Computed values

In11Sn (P6/mmm) by r2SCAN meta-GGA => formation energy 0.04 eV/atom
C10H10O5Pb (P-1) by r2SCAN+rVV10 => mean Bader basin volume (Pb) 21.7 Å³, mean Bader basin volume (H) 5.5 Å³, mean Bader basin volume (C) 8.9 Å³, mean Bader basin volume (O) 16.0 Å³